Calculated properties

## CaMg4Pd2 in P42/mnm, tetragonal, Cd_{Mg}, 1 in every 16 substituted
SG4 results
remark: doubtful: it includes the strain energy of another functional's geometry
substitutional energy: -0.09 eV

## ordered Rb0.5K0.5AgTe in P-3m1, trigonal, Pb_{Ag}, 1 in every 8 substituted
DFT (PBEsol) results
substitutional energy: 1.24 eV

## ordered PbS0.375Se0.375Te0.25 in Pm, monoclinic, Sn_{Pb} (site 1 of 8), 1 in every 16 substituted
HSE06 hybrid DFT results
substitutional energy: 0.42 eV

## indium antimonide-I, Co_{In}, 1 in every 16 substituted
MACE-MPA-0 (machine-learned potential) results
substitutional energy: 1.37 eV

## Pd3S in Cmcm, orthorhombic, Cd_{Pd} (10-fold site), 1 in every 24 substituted
vdW-DF-cx results
remark: doubtful: it includes the strain energy of another functional's geometry
substitutional energy: 0.29 eV

## Mo2VSnS8 in P3m1, trigonal, In_{Mo} (site 1 of 2), 1 in every 6 substituted
rVV10 results
substitutional energy: 3.78 eV

## Ga5AlP2Sb4 in P3m1, trigonal, In_{Al}, 1 in every 4 substituted
r²SCAN+rVV10 results
remark: doubtful: it includes the strain energy of another functional's geometry
substitutional energy: 0.37 eV

## ordered Cd0.375Hg0.625Te in Cm, monoclinic, P_{Te} (site 6 of 8), 1 in every 16 substituted
r²SCAN+D3(BJ)-ATM results
substitutional energy: 1.18 eV

## Pt2Ge in P31m, trigonal, Be_{Ge} (site 1 of 2), 1 in every 9 substituted
r2SCAN meta-GGA results
substitutional energy: -0.38 eV

## corundum-type Ti2O3 in R-3c, Cu substituting for Ti, 1 in 16
DFT (PBEsol) results
substitutional energy: 3.73 eV

## LaAg3Al in I4mm, Sn substituting for Al, 1 in 5
DFT (PBEsol) results
substitutional energy: -0.33 eV

## SrAg7Zn5 in C2, monoclinic, Ga_{Zn} (next to 6 Ag and 4 Zn), 1 in every 10 substituted
HSE06 hybrid DFT results
remark: doubtful: it includes the strain energy of another functional's geometry
substitutional energy: -0.09 eV

## ScRu2Ga2 in P4/mbm, tetragonal, Sn_{Ga}, 1 in every 12 substituted
optB88-vdW results
remark: doubtful: it includes the strain energy of another functional's geometry
substitutional energy: 1.41 eV

## CaGa4 in I4/mmm, tetragonal, Na_{Ca}, 1 in every 9 substituted
r²SCAN+SOC results
remark: doubtful: it includes the strain energy of another functional's geometry
substitutional energy: 1.16 eV

## ordered InP0.6As0.4 in C2/m, monoclinic, Sn_{P} (site 2 of 2), 1 in every 9 substituted
r²SCAN-L results
remark: doubtful: it includes the strain energy of another functional's geometry
substitutional energy: 0.68 eV

## Rh2ZnSn4 in R-3m, rhombohedral, Ag_{Zn}, 1 in every 4 substituted
DFT (PBEsol) results
substitutional energy: 0.10 eV